LiCrPBr in P3m1, (0001) in-plane biaxial strain of +1.5% / PBE / magnetic moment: 0.8 μB/atom
orthorhombic MgSiN2 in Pna21, +2% uniaxial strain along [100] / PET-OMat-S (machine-learned potential) / volume: 11 Å³/atom
TaMo in R3̄m / MACE-MPA-0 (machine-learned potential) / formation energy: 0.2 eV/atom
LaCeH₆ in R3̄m / PBE / density of states within about 0.2 eV of the Fermi level: 0.875 states/eV per atom / spin polarisation near the Fermi level: 99.13 % / largest spin moment on one atom: 0.937 μB